First-principles data

r2SCAN+SOC predicts that Hf substituting for Zr in Zr3TiWSi3 [P-6c2] (1 in 12) has a near-Fermi-level density of states (DOS, window half-width ≈ 0.4 eV) of 0.548 states/eV per atom.